Computed values

orthorhombic ZrHf₂TiO₈ (C222)
functional: PBE
volumetric mass density: 6.328 g/cc
mean nearest-neighbour (NN) spacing: 2.018 Å
unit-cell parameter a: 5.597 Å
length of lattice vector b: 10.44 Å
c: 5.605 Å
average bond length from Ti to its 6 closest atoms: 1.999 Å

monoclinic Cd₃Te₂Se (Cm)
functional: r2SCAN
volumetric mass density: 5.621 g/cc
mean nearest-neighbour (NN) spacing: 2.734 Å
unit-cell parameter a: 16.80 Å
length of lattice vector b: 4.539 Å
c: 10.80 Å
∠(a, c) of the conventional cell: 105.6 degrees

monoclinic HfSeS (C2/m)
functional: PBE+D3(BJ)
volumetric mass density: 6.984 g/cc
mean nearest-neighbour (NN) spacing: 2.577 Å
unit-cell parameter a: 13.37 Å
length of lattice vector b: 3.664 Å
c: 6.329 Å
∠(a, c) of the conventional cell: 117.3 degrees

trigonal Ga₄AlIn₃Sb₈ (P3m1)
functional: PBE
volumetric mass density: 5.196 g/cc
mean nearest-neighbour (NN) spacing: 2.725 Å
unit-cell parameter a: 8.991 Å
c: 7.415 Å
average bond length from Al to its 4 closest atoms: 2.699 Å
average bond length from In to its 4 closest atoms: 2.834 Å

orthorhombic PbGeSe₂ (Pmn2₁)
functional: rVV10
volumetric mass density: 6.524 g/cc
mean nearest-neighbour (NN) spacing: 2.854 Å
unit-cell parameter a: 4.195 Å
length of lattice vector b: 12.03 Å
c: 4.416 Å
average bond length from Pb to its 3 closest atoms: 3.027 Å

defect chalcopyrite CdAl₂S₄ (I-4)
functional: PBEsol
volumetric mass density: 3.162 g/cc
mean nearest-neighbour (NN) spacing: 2.299 Å
unit-cell parameter a: 5.522 Å
c: 10.14 Å
average bond length from Al to its 4 closest atoms: 2.263 Å
lab value: density 3.06 g/cm³ (thiogallate), a = 5.564, c = 10.32 Å (thiogallate)

rhombohedral NaLiTaNbO₆ (R3)
functional: PBEsol
volumetric mass density: 5.556 g/cc
mean nearest-neighbour (NN) spacing: 1.975 Å
unit-cell parameter a: 5.278 Å
c: 14.86 Å
average bond length from Nb to its 3 closest atoms: 1.904 Å
average bond length from Ta to its 3 closest atoms: 1.900 Å

monoclinic BiSb₃Se₂S₄ (Cm)
functional: PBE+D3(BJ)
volumetric mass density: 5.735 g/cc
mean nearest-neighbour (NN) spacing: 2.737 Å
unit-cell parameter a: 18.53 Å
length of lattice vector b: 3.952 Å
c: 6.858 Å
∠(a, c) of the conventional cell: 97.19 degrees

rhombohedral Mg₂TiGeO₆ (R3)
functional: PBEsol
volumetric mass density: 4.402 g/cc
mean nearest-neighbour (NN) spacing: 1.903 Å
unit-cell parameter a: 5.017 Å
c: 13.76 Å
average bond length from Ti to its 6 closest atoms: 1.975 Å
average bond length from Ge to its 6 closest atoms: 1.923 Å

rhombohedral Zn₂HfGeO₆ (R3)
functional: PBEsol
volumetric mass density: 7.572 g/cc
mean nearest-neighbour (NN) spacing: 1.936 Å
unit-cell parameter a: 5.138 Å
c: 13.75 Å
average bond length from Hf to its 6 closest atoms: 2.074 Å
average bond length from Ge to its 6 closest atoms: 1.911 Å

ScInN2 (P4/mmm)
functional: r2SCAN
volumetric mass density: 6.471 g/cc
mean nearest-neighbour (NN) spacing: 2.285 Å
average bond length from Sc to its 6 closest atoms: 2.292 Å
average bond length from In to its 6 closest atoms: 2.292 Å

tetragonal Cd₃PbS₂Se₂ (I4/mmm)
functional: r2SCAN
volumetric mass density: 6.837 g/cc
mean nearest-neighbour (NN) spacing: 2.787 Å
unit-cell parameter a: 5.727 Å
c: 11.35 Å
average bond length from Pb to its 6 closest atoms: 2.903 Å
average bond length from Cd to its 6 closest atoms: 2.841 Å